First-principles data

When CuInTe2 (R-3m) is calculated with DFT-PBEsol, the DOS within ~0.2 eV of EF is 0.594 states/eV per atom and the mean Fermi velocity ⟨vF⟩ is 6.652 10⁵ m/s. We ran DFT-PBEsol on a sheet of Mo2SSe3 (-1.5% biaxial strain in its plane) (remark: doubtful) and found that its ionization potential is 5.6 eV.